DFT results

Pb4SnSe4Te [R3m] was studied in rev-vdW-DF2 (remark: doubtful: the gap is so narrow that the bands may be inverted), where its harmonic mean of the directional hole effective masses equals 0.101 mₑ.
Within DFT-PBEsol, cubic ZrO2 [Fm-3m] is found to have a harmonic mean of the directional hole effective masses of 0.699 mₑ.
trigonal InScO<sub>3</sub> [P3m1, #156] was studied in DFT-PBE (remark: doubtful), where its harmonic mean of the directional hole effective masses equals 1.305 mₑ.
tetragonal ordered Li<sub>3</sub>OCl<sub>0.5</sub>Br<sub>0.5</sub> [P4/mmm, #123] (+1% biaxial strain in the (001) plane) was studied in DFT-r2SCAN (remark: doubtful), where its harmonic mean of the directional hole effective masses equals 1.206 mₑ.
Sc4InN5 [Immm] was studied in DFT-PBE, where its harmonic mean of the directional hole effective masses equals 0.458 mₑ.
Within DFT-PBEsol, NaBiO2 [P21/m] is found to have a harmonic mean of the directional hole effective masses of 2.498 mₑ.
trigonal ordered Mg<sub>0.25</sub>Cd<sub>0.25</sub>Zn<sub>0.5</sub>S [P3m1, #156] was studied in DFT-PBEsol, where its harmonic mean of the directional hole effective masses equals 0.511 mₑ, its polycrystalline shear modulus in the Voigt-Reuss-Hill approximation equals 23.47 GPa, its Young's modulus (Voigt–Reuss–Hill average) equals 63.03 GPa, its elastic stiffness constant C<sub>11</sub> equals 98.30 GPa and its elastic stiffness constant C<sub>12</sub> equals 52.10 GPa.
orthorhombic ordered Mg<sub>0.5</sub>Zn<sub>0.5</sub>O [Ima2, #46] (+2.25% uniaxial strain along [010]) was studied in vdW-DF-C09, where its harmonic mean of the directional hole effective masses equals 0.754 mₑ, its energy relative to the unstrained structure equals 1.629 meV atom⁻¹ and its σ<sub>uniaxial</sub> (tensile > 0) equals 1.954 GPa.
hexagonal ordered W<sub>0.5</sub>Mo<sub>0.5</sub>Se<sub>2</sub> [P-6m2, #187] was studied in GLLB-SC, where its harmonic mean of the directional hole effective masses equals 0.925 mₑ.
Within DFT-PBE, Cs2S3 [Cmc21] is found to have a harmonic mean of the directional hole effective masses of 3.256 mₑ.
orthorhombic Al<sub>2</sub>NP [Pmc2<sub>1</sub>, #26] was studied in PBE+D4, where its harmonic mean of the directional hole effective masses equals 0.446 mₑ, its polycrystalline shear modulus in the Voigt-Reuss-Hill approximation equals 67.69 GPa, its Young's modulus (Voigt–Reuss–Hill average) equals 172.4 GPa, its Poisson's ratio ν<sub>H</sub> in the Hill approximation equals 0.274 and its empirically estimated Vickers hardness equals 10.22 GPa.
Within DFT-r2SCAN, CdZn3Te4 [P3m1] is found to have a harmonic mean of the directional hole effective masses of 0.308 mₑ.